Computed values

compound; system; theory; length of the O–H bond to the most positive H atom [Å]; zero-point energy [kJ/mol]; CN(Ta)
aqueous [Ta(C2H2O3)(OH)4]⁻ ion; "distorted octahedral, singlet, ligand bound by 1 alcohol O and 1 carboxyl O; ligand, in any protonation state: glycolate"; B3LYP-D4/C-PCM with no outer waters; 0.967; 251.6; 6